Simulation summary

strontium-doped HfO<sub>2</sub>, monoclinic P21/c polymorph, 3.12% cation-site substitution, 1.56% of O sites vacant as compensation, polar-phase (001) in-plane lattice, ε<sub>∥</sub> = -1%, this phase in its lowest-energy epitaxial orientation, single quasirandom Hf<sub>31</sub>SrO<sub>63</sub> supercell by r²SCAN+rVV10 → average transverse effective charge Z*<sub>T</sub> of Sr 2.69 e, average transverse effective charge Z*<sub>T</sub> of Hf 5.11 e, average transverse effective charge Z*<sub>T</sub> of O -2.56 e
tetragonal (P42/nmc) ZrO<sub>2</sub>:Sr with Sr at a cation-site fraction of 3.12% and compensating V_O at an O-site fraction of 1.56%, polar-phase (001) in-plane lattice, ε<sub>∥</sub> = -3%, this phase in its lowest-energy epitaxial orientation, single quasirandom Zr<sub>31</sub>SrO<sub>63</sub> supercell by r²SCAN+rVV10 → average transverse effective charge Z*<sub>T</sub> of Sr 2.66 e, average transverse effective charge Z*<sub>T</sub> of Zr 5.43 e, average transverse effective charge Z*<sub>T</sub> of O -2.71 e